Calculated properties

| compound | space group | method | shear modulus (Hill average) [GPa] | Young's modulus (Hill average) [GPa] | Poisson's ratio (Hill average) | longitudinal speed of sound in a polycrystal [km/s] | transverse speed of sound in a polycrystal [km/s] | elastic Debye temperature [K] |
|---|---|---|---|---|---|---|---|---|
| TaMoPt4 | Pmmm | PET-MAD-S 1.6 (machine-learned potential) | 118.9 | 304.7 | 0.281 | 4.547 | 2.509 | 333.9 |